Calculated properties

* fluorinated rutile SnO₂(110) surface with F coverage of 9.3 nm⁻², reaction Sn* + 4 F* + 4 HI(g) → Sn vacancy + SnI4(g) + 4 HF(g) at a top Sn atom (originally bonded to 5 O and 1 F), 1.29 nm² cell: r2SCAN+rVV10 (remark: this method missed its lab check on which materials etch; sensitive to the slab's thickness) net reaction energy per atom removed 3.43 eV
* an adlayer of acac on Al-terminated Ni2Al3(10-11), 1.93 nm² cell, acac: acetylacetonate: r2SCAN+rVV10//rev-vdW-DF2 (remark: not checked against measurements; the surface itself rearranges; at best metastable in rev-vdW-DF2; a forced packing, past saturation) average formation energy per adsorbate at a coverage of 4.7 nm⁻², relative to gas-phase CH₄, H₂O and H₂ 4.42 eV
* amorphous indium-gallium oxide (1:2 In:Ga), O atom (bonded to 2 In and 2 Ga; 3.27 Å from the defect) at an O vacancy (charge +2; the missing O was bonded to 3 Ga; nearest metals Ga at 2.0 Å, Ga at 2.1 Å, Ga at 2.2 Å, In at 3.2 Å and Ga at 3.7 Å): LAK on r2SCAN geometries (remark: such values missed their lab check; a learned potential made the glass; includes a lasting rearrangement of the glass) C_Q(¹⁷O) -3.29 MHz
* Si₃N₄(0001) (β phase, OH coverage: 6.0 nm⁻², NH coverage: 6.0 nm⁻²), recoil ejection of H from the surface, kick along the outward normal to the H atom, which has 1 H-N bond to the surface and lies 0.69 Å below the highest atom, 1.50 nm² cell at 0 K: r2SCAN (remark: not checked against measurements) frozen-geometry removal energy E_rem of neutral H 4.86 eV